At the r2SCAN+rVV10 level, the reaction nPrCOOH → C4H7O2* + H* (by C-H scission; nPrCOOH = butanoic acid) on clean Mo(110) surface (in-plane cell area 1.12 nm²) (remark: not checked against measurements) shows an adsorbed-product state energy with respect to the isolated reactants (with annealing of the surface) of -2.21 eV.
At the rev-vdW-DF2 level, the O-transfer step from adsorbed O₃ to the Ir(211) surface, O₃* → O₂* + O* (remark: not checked against measurements; a stray imaginary mode, so a lower structure may lie near) shows a ΔE of reaction with adsorbates at infinite separation of -2.93 eV.
According to RPBE//rev-vdW-DF2, the reaction CCHCHC(CC)CC* → CCHCHCCC* + C2* on Ru(10-11) (remark: not checked against measurements) has a ΔE of reaction with adsorbates at infinite separation of -0.38 eV.
At the r2SCAN+rVV10//rev-vdW-DF2 level, CoAl(110), Al/Co-terminated: cyclo[C(CCH)CHCHCHCH]* → cyclo[C(CCH)CCHCHCH]* + H* (remark: not checked against measurements; the slab's lower magnetic state isn't used) shows a ΔE of reaction with adsorbates at infinite separation of 0.10 eV.
At the PBE0-D3(BJ) on r2SCAN+rVV10 geometries level, the reaction Si-N + NH3 → Si-NH2 + H-N of one molecule with one Si-N bond in amorphous SiBCN with 8% H (modelled as Si28B24N54C8H10) (mean over 3 typical bonds) (remark: the same calculation in r2SCAN+rVV10 missed its lab check on reaction energies; the glass is a bond-switching model; this glass's gap and easiest reactions may be those of defects; many such bonds gave no path; at some sites the attacked bond doesn't fully break; at some sites the search may have missed a lower form) shows a reaction energy ΔE referenced to the isolated molecule and the bare glass, negative if favorable of 2.47 eV.
At the PBE0-D3(BJ) on r2SCAN+rVV10 geometries level, the reaction Si-CH3 + H2O → Si-OH + CH4 of one molecule with one Si-CH3 bond in hydrogenated amorphous silicon carbonitride (SiCN:H) with 39% H (modelled as Si36N22C28H54) (mean over 3 typical bonds) (remark: the same calculation in r2SCAN+rVV10 missed its lab check on reaction energies; the glass is a bond-switching model) shows an energy change on reaction (starting from the free gas and the empty glass, by-product lost to the gas phase, negative if energetically favoured) of -1.09 eV.
At the r2SCAN+rVV10 level, the reaction H* + H* → H2(g) (recombinative desorption) at the two atoms of one dimer (Si-H and Ge-H) on otherwise clean pseudomorphic Si₀.₇₅Ge₀.₂₅(001)-2×1 on Si (−1.0% in-plane strain) (in-plane supercell area 2.36 nm²) (remark: not checked against measurements; one random arrangement of the alloy; other bonds change too; the surface rearranged as it relaxed) shows a reaction energy ΔEr to the isolated products of 1.59 eV, a reaction energy, final state = products on the surface before desorption of 1.53 eV and a product desorption energy of 0.06 eV.
At the r2SCAN+rVV10 level, the reaction O-H* + Si3H8 → O-SiH(SiH3)2* + H2 on amorphous Si₂N₂O with surface coverages of 1.7 nm⁻² for NH₂, 3.4 nm⁻² for OH and 3.4 nm⁻² for NH (in-plane cell area 1.18 nm²) (remark: not checked against measurements; its edge-sharing tetrahedra may be unusually reactive; one patch of a glass that a learned potential made; the slab has a lower form) shows a final-state energy with products adsorbed, relative to reactants at infinite separation of -1.01 eV and a ΔE, separated reactants → separated products of -1.04 eV.
At the rev-vdW-DF2//r2SCAN+rVV10 level, the etch step (*O)3TiF + HF(g) + H2O(g) → (*O)2TiF2···*OH + H2O(g) (HF adding across the Ti-O back bond, with H2O as the proton's relay; Ti in place of the reacting Si atom) on α-cristobalite SiO₂(101) surface with 4.9 single silanols/nm² (A_cell = 1.63 nm²) (remark: not checked against measurements) shows an E(separated products) − E(separated reactants) of -0.55 eV, a ΔE_rxn (separated reactants → separated products, best site found) of -0.86 eV and a ΔE (separated reactants → adsorbed products) of -1.35 eV.
At the RPBE//r2SCAN+rVV10 level, the reaction Mg(C5H5)2(g) + H* → MgC5H5* + C5H6(g) (exchange with a surface group; the molecule's C atom bonds to the surface group's H atom, and the rest of the molecule stays on the surface) at a surface Al atom on H-terminated AlN(0001) (θ(H) = 3/4, in-plane cell area 1.00 nm²) (remark: not checked against measurements; the product isn't quite the equation's) shows a ΔE_rxn from the separated reactants to the adsorbed products, prior to desorption of -0.96 eV.
At the rev-vdW-DF2 level, the reaction CH3C(N)CHO* + O* → CH3C(N)CO* + OH* on Cu(111) (remark: not checked against measurements) shows a ΔE of reaction with adsorbates at infinite separation of 0.10 eV.
At the r2SCAN+rVV10//rev-vdW-DF2 level, CH₃CH₂CH₂* -> CH₃CHCH₂* + H* on PtSi(011) with Si termination, in the b < a < c setting (remark: not checked against measurements) shows a ΔE of reaction with adsorbates at infinite separation of -0.32 eV.
According to r2SCAN+rVV10, the reaction SiMe3(NMe2) → SiMe3* + NMe2* (with further changes of bonds; SiMe3(NMe2) = (dimethylamino)trimethylsilane) on hydroxylated monoclinic HfO2(-111), with 2.3 terminal OH and 2.3 bridging OH per nm² (1.31 nm² cell) (remark: not checked against measurements; other bonds change too) has a final-state energy with products adsorbed, relative to reactants at infinite separation of -2.60 eV.
According to rev-vdW-DF2, the reaction Al(acac)(CH3)* → Al(acac)* + CH3* on Al-terminated θ-CuAl2(001) (acac: acetylacetonate) (remark: this method puts whole depositions too far uphill; the surface itself rearranges) has a ΔE of reaction with adsorbates at infinite separation of 0.79 eV.
At the rev-vdW-DF2//r2SCAN+rVV10 level, the reaction [C2H3O2]* + Ru(tmm)(CO)3 → [C2H3O2]Ru(tmm)(CO)2* + CO (Ru(tmm)(CO)3 = tricarbonyl(trimethylenemethane)ruthenium) at a full inhibitor layer of acetic acid (bound by AcOH → C2H3O2* + ½ H2; 6.8 per nm²) on clean Co(0001) surface (in-plane cell area 1.47 nm²) (remark: not checked against measurements; the separated products may be too high) shows a ΔE, separated reactants → separated products of 1.08 eV.
At the RPBE//rev-vdW-DF2 level, the reaction CH3CH2CH2CH3* → CH3CH2CH2CH2* + H* on Si-terminated hexagonal MoSi2(10-11) (remark: not checked against measurements) shows a ΔE of reaction with adsorbates at infinite separation of -0.01 eV.